According to r2SCAN+rVV10, the reaction Hf(NMe2)4 → Hf(NMe2)3* + NMe2* (Hf(NMe2)4 = tetrakis(dimethylamido)hafnium) on hydroxylated hexagonal La2O3(0001) slab with a surface OH concentration of 10.0 nm⁻² (1.20 nm² periodic slab model) (remark: not checked against measurements; the slab has a lower form; the surface has many forms, and lower ones may exist) has a ΔE_rxn (separated reactants → adsorbed products) of -1.52 eV.
According to optB88-vdW//r2SCAN+rVV10, the reaction RuO4 → RuO3* + O* at a full inhibitor layer of butyltrihydroxysilane (bound by Si(nBu)(OH)3 → SiC4H11O3* + ½ H2; 5.1 per nm²) on Ru(0001) (clean surface) (1.57 nm² periodic slab model) (remark: not checked against measurements; other bonds change too) has a ΔE_rxn (separated reactants → adsorbed products) of -3.55 eV.
At the transition-state theory on optB88-vdW//r2SCAN+rVV10 level, the reaction Mo(CO)6 → Mo(CO)6* (between the inhibitors) at a full inhibitor layer of pyridine (bound by pyridine → C5H4N* + ½ H2; 4.6 per nm²), less one molecule per cell, on bare Mo(110) (1.54 nm² cell, gas at 10 Pa) (remark: not checked against measurements; from a constrained structure, not a true saddle; the top may be a constrained point on the way into the layer; with estimated vibrations) shows a decadic logarithm of the rate coefficient in s⁻¹ for reaction out of the adsorbed state at 250 °C of 7.5.
According to transition-state theory on optB88-vdW//r2SCAN+rVV10, the reaction [C6H5N]H* + MoO2Cl2 → [C6H5N]MoOCl2(OH)* at a full inhibitor layer of aniline (bound by aniline → C6H6N* + H*; 3.6 per nm²) on clean CoSi2(111) terminated by a Si-Co-Si trilayer (supercell area 1.10 nm², p_gas = 10 Pa) (remark: not checked against measurements; an unconfirmed saddle; with estimated vibrations) has a decadic logarithm of the rate coefficient in s⁻¹ for reaction out of the adsorbed state at 400 °C of -1.5.
At the transition-state theory on rev-vdW-DF2//r2SCAN+rVV10 level, the reaction Mo(CO)3(cht·H)* + H2 → Mo(CO)2(cht·H)(H2)* + CO on methylated amorphous SiO2 (a model of SiOCH), with 2.8 Si-CH3 and 1.4 OH per nm², carrying the product of O-H* + Mo(cht)(CO)3 → O-Mo(CO)3(cht·H)* (supercell area 1.45 nm², p_gas = 10 Pa) (remark: not checked against measurements; an unconfirmed saddle; one patch of a glass that a learned potential made; the ligand could probably leave far faster unaided; the precursor's own reaction is doubtful; the slab may have a lower form; with estimated vibrations) shows a decadic logarithm of the rate coefficient in s⁻¹ for reaction out of the adsorbed state at 250 °C of 0.3.
According to HSE06-D3(BJ)//r2SCAN+rVV10, the reaction Ru(tmm)(CO)3 → Ru(tmm)(CO)2* + CO (Ru(tmm)(CO)3 = tricarbonyl(trimethylenemethane)ruthenium) at a full inhibitor layer of (dimethylamino)trimethylsilane (bound by SiMe3(NMe2) + H* → SiC3H9* + C2H7N; 2.3 per nm²) on hydroxylated rutile SnO2(110), with 4.7 terminal OH and 4.7 bridging OH per nm² (1.29 nm² periodic slab model) (remark: not checked against measurements; from a constrained structure, not a true saddle; its electronic state is in doubt; sensitive to the slab's thickness) has a TS energy relative to separated reactants of 4.58 eV, an activation barrier relative to the adsorbed state of 5.03 eV and a ΔETS, inhibited minus uninhibited surface, each at its best site of 3.52 eV.
According to transition-state theory on r2SCAN+rVV10, the reaction Ru(tmm)(CO)3 → Ru(tmm)(CO)2* + CO* (Ru(tmm)(CO)3 = tricarbonyl(trimethylenemethane)ruthenium) at a full inhibitor layer of aniline (bound by aniline → C6H6N* + ½ H2; 3.7 per nm²), less one molecule per cell, on Cu(110) (clean surface) (supercell area 1.08 nm², p_gas = 10 Pa) (remark: not checked against measurements; the inhibitors move aside, over an unknown barrier; the product can fall back, so it assumes a further step that takes 1 s; the top may be a constrained point on the way into the layer; with estimated vibrations) has a log10 of the net rate per site in s⁻¹ at 150 °C, ignoring competing reactions of -6.8, a log10 of the net rate per site in s⁻¹ at 250 °C, ignoring competing reactions of -8.1 and a log10 of the net rate per site in s⁻¹ at 350 °C, ignoring competing reactions of -9.0.
According to transition-state theory on optB88-vdW//r2SCAN+rVV10, tricarbonyl(trimethylenemethane)ruthenium adsorbed on a full inhibitor layer of benzaldehyde (bound by benzaldehyde → benzaldehyde*; 2.2 per nm²) on bare (100) face of TiN (1.78 nm² periodic slab model) (remark: not checked against measurements; with estimated vibrations) has a base-10 logarithm of the rate constant for desorption of the intact molecule in s⁻¹ at 150 °C of 12.5.
At the optB88-vdW//r2SCAN+rVV10 level, the reaction N-H* + Hf(NMe2)4 → N-Hf(NMe2)3* + HNMe2 (Hf(NMe2)4 = tetrakis(dimethylamido)hafnium) on aminated (001) facet of monoclinic HfO2 with bridge sites occupied by NH2 at 3.8 groups/nm² and OH at 3.8 groups/nm² (1.06 nm² periodic slab model) (remark: not checked against measurements; the slab has a lower form) shows a ΔE_rxn (separated reactants → adsorbed products) of -1.45 eV, a reaction energy between isolated reactants and isolated products of -1.07 eV, an energy of the separated products relative to the separated reactants, with surface annealing of -1.13 eV and a ΔE_des (gaseous product) of 0.38 eV.
At the r2SCAN+rVV10 level, the reaction O-H* + Hf(OtBu)4 → O-Hf(OtBu)3* + tBuOH (Hf(OtBu)4 = tetrakis(tert-butoxo)hafnium) on amorphous InGaZnO4 surface with an OH density of 6.9 nm⁻² (2.33 nm² periodic slab model) (remark: this method missed its lab check on barriers; includes a rearrangement of the surface; one patch of a glass that a learned potential made; the adsorbed molecule has a nearly broken bond; the slab has a lower form) shows an activation barrier relative to the adsorbed state of 0.29 eV.
At the transition-state theory on ωB97M-V//r2SCAN+rVV10 level, the reaction Ru(chd)(CO)2* + H2 → Ru(chd)(CO)(H2)* + CO on Ru(chd)(CO)2*-decorated amorphous Al2O3 (7.2 OH per nm²), made by Ru(chd)(CO)3 → Ru(chd)(CO)2* + CO (supercell area 1.11 nm², p_gas = 10 Pa) (remark: not checked against measurements; one patch of a glass that a learned potential made; the ligand could probably leave far faster unaided; the slab has a lower form) shows a log10 of the net rate per site in s⁻¹ at 150 °C, ignoring competing reactions of -13.4, a log10 of the net rate per site in s⁻¹ at 250 °C, ignoring competing reactions of -9.8, a log10 of the net rate per site in s⁻¹ at 350 °C, ignoring competing reactions of -7.4 and a log10 of the net rate per site in s⁻¹ at 450 °C, ignoring competing reactions of -5.6.
At the optB88-vdW//r2SCAN+rVV10 level, H2 adsorbed on Cu2O(100) with 5.6 bridging OH per nm² (a model of copper's native oxide), carrying the product of O-H* + Ru(dmpd)2 → O-Ru(dmpd)* + Hdmpd (1.43 nm² cell) (remark: not checked against measurements; a bond of the adsorbed molecule is much longer than in the gas; the precursor's own reaction is doubtful; the reference surface relaxed to a lower form) shows a molecular adsorption energy (negative if bound) of -0.06 eV.
According to rev-vdW-DF2//r2SCAN+rVV10, the reaction Hf(NMe2)4 → C8H23HfN4* + H* (by C-H scission; Hf(NMe2)4 = tetrakis(dimethylamido)hafnium) at a full inhibitor layer of imidazole (bound by imidazole → C3H3N2* + ½ H2; 6.1 per nm²), less one molecule per cell, on W(110) (clean surface) (1.48 nm² periodic slab model) (remark: not checked against measurements; the inhibitors move aside, over an unknown barrier) has a TS energy relative to separated reactants of 0.96 eV, an activation barrier relative to the adsorbed state of 1.98 eV and a ΔETS, inhibited minus uninhibited surface, each at its best site of 4.00 eV.
At the transition-state theory on optB88-vdW//r2SCAN+rVV10 level, the reaction Ru(chd)(CO)3 → Ru(chd)(CO)2* + CO* (Ru(chd)(CO)3 = tricarbonyl(1,3-cyclohexadiene)ruthenium) on Co(0001) (clean surface) (supercell area 0.84 nm², p_gas = 10 Pa) (remark: r2SCAN+rVV10 missed its lab check on sticking probabilities; a lower path may exist; a structure isn't fully relaxed) shows a log10 of the net rate per site in s⁻¹ at 150 °C, ignoring competing reactions of 4.2, a log10 of the net rate per site in s⁻¹ at 250 °C, ignoring competing reactions of 4.2, a log10 of the net rate per site in s⁻¹ at 350 °C, ignoring competing reactions of 4.1 and a log10 of the net rate per site in s⁻¹ at 450 °C, ignoring competing reactions of 4.1.
According to transition-state theory on r2SCAN+rVV10, the reaction Ru(cymene)(chd) → Ru(cymene)* + chd (Ru(cymene)(chd) = (1,3-cyclohexadiene)(p-cymene)ruthenium) on amorphous MoO3 with 4.1 OH per nm² (a model of molybdenum's native oxide) (1.46 nm² cell, gas at 10 Pa) (remark: this method missed its lab check on sticking probabilities; a lower path may exist; an upper limit; from a constrained structure, not a true saddle; its electronic state is in doubt; one patch of a glass that a learned potential made; with estimated vibrations) has a log10 of the net rate per site in s⁻¹ at 150 °C, ignoring competing reactions of -6.9, a log10 of the net rate per site in s⁻¹ at 250 °C, ignoring competing reactions of -3.2, a log10 of the net rate per site in s⁻¹ at 350 °C, ignoring competing reactions of -1.1 and a log10 of the net rate per site in s⁻¹ at 450 °C, ignoring competing reactions of -1.0.
According to ωB97M-V//r2SCAN+rVV10, H2 adsorbed on amorphous Ta2O5 with 4.7 OH per nm², carrying the product of Mo(cht)(CO)3 → Mo(cht)(CO)2* + CO (1.27 nm² cell) (remark: not checked against measurements; one patch of a glass that a learned potential made; the slab has a lower form) has a molecular adsorption energy (negative if bound) of -0.16 eV.